DFT results

anatase-type TiO₂ doped with 2 Ti-site Sb and 2 O-site N per 8 formula units, fully optimized lattice, most stable atomic arrangement found by r²SCAN+rVV10 (remark: this method missed its lab check; these methods wrongly put other TiO2 phases below rutile) → E − E_rutile 64.6 meV per formula unit
gaseous Mn(EtCp)2⁺, triplet, cation of: bis(ethylcyclopentadienyl)manganese by r²SCAN-D4//ωB97X-D3(BJ) → E_el(quintet) − E_el(triplet) 0.66 eV
crystalline Si₃Ge (P-4m2) with 7.5×10²⁰ cm⁻³ of As impurities at 2.08% Si-site occupancy, ordered alloy, periodic array of neutral dopants, site beside 2 Si and 2 Ge, at the undoped r2SCAN lattice, site symmetry mm2, no spin-orbit coupling by HSE06 on r²SCAN geometries (remark: not checked against measurements; another form is close in energy, and other methods may prefer it) → energy of the conduction valley at 0.33 of the way from Γ to Z relative to the band edge (undoped host) 0.179 eV, change on doping in the energy of the conduction valley at 0.33 of the way from Γ to Z relative to the band edge -0.024 eV
gas-phase reaction W(NtBu)2(NMe2)2 → W(NtBu)2H(NMe2) + MeN=CH2 by PBE0-D3(BJ) (remark: not checked against measurements) → ΔrH(298 K) 168.7 kJ mol⁻¹, reaction entropy at a temperature of 298 K and a pressure of 1 bar 172 J/(mol K)
As-doped 2H-WSe₂ (P63/mmc) with 1% of Se sites substituted (3.2×10²⁰ cm⁻³), bulk layered structure, periodically repeated neutral impurities, r2SCAN+rVV10 lattice of the pure host, spin-orbit coupling not included by TASK on r²SCAN+rVV10 geometries (remark: the same calculation in HSE06 missed its lab check; the sampled k-points may miss some valleys) → hole conductivity effective mass 0.850 m_e, unscreened plasma energy ħω_p 0.723 eV
layered hexagonal GaN doped with 25 cat% Sc, held flat, in-plane lattice fixed to that of wurtzite (0001) at +3% biaxial strain, one Ga₃₆Sc₁₂N₄₈ special quasirandom structure by DFT-r2SCAN (remark: the same calculation in HSE06 missed its lab check) → computed E_gap (counting any defect levels) 2.1 eV
amorphous Al₂O₃ surface with an OH density of 7.2 nm⁻², reaction [C6H5S]* + MoO2Cl2 → Cl* + [C6H5S]MoO2Cl at a full inhibitor layer of benzenethiol (bound by PhSH + OH* → C6H5S* + H2O; 2.7 per nm²), less one molecule per cell,, 1.11 nm² supercell, gas pressure 10 Pa by transition-state theory on ωB97M-V//r²SCAN+rVV10 (remark: not checked against measurements; from a constrained structure, not a true saddle; one patch of a glass that a learned potential made; the slab has a lower form; the true top may be higher; with estimated vibrations) → Arrhenius activation energy of the reaction from the adsorbed state at 400 °C 0.78 eV, lg(k/s⁻¹) for the reaction starting from the adsorbed state, 400 °C 7.4, lg(k_rev/s⁻¹), T = 400 °C 9.2, log10 of the reaction probability per surface collision at 400 °C -1.5
second transition state in the aqueous cleavage of the Si-H bond of Si(GeH3)2(OH)-H (a cluster model of SiGe) by HF2⁻, 3 further explicit waters, etchant at 1 mol/L, associative path; at this point: Si-H breaks and 2 H transfers by ωB97M-V/SMD//B3LYP-D4 → WBI of the Si–H bond to the leaving group 0.35, charge of the central Si in Knizia's intrinsic atomic orbital scheme 1.09 e, IAO atomic charge on the departing H atom -0.32 e